YNbO4 in P2/c, (001) surface, 5.3 Å film
functional: PBE0@PBE
calculated smallest valence-to-conduction band gap at the same k-point: 6.818 eV
lab value: bulk YNbO4 (C2/c): band gap 4.1 eV